Simulation summary

crystal; space group; theory; bulk modulus [GPa]
Rh4PtAl5; P4/mmm; PBEsol; 210
MgCu2I4; No. 121; PBEsol; 22
Hf2Ti2SnS10; No. 12; PET-MAD-S 1.6+D3(BJ) (machine-learned potential); 39
Fe6CoPd3Ni2; No. 99; r2SCAN; 182
SrLaCuSe3; No. 11; PET-OMAD-S (machine-learned potential); 44
TaMoRhCo; No. 69; HSE06; 270
RuCo6; R-3; SevenNet-l3i5 (machine-learned potential); 208
CaCoGa4; No. 51; SevenNet-l3i5 (machine-learned potential); 70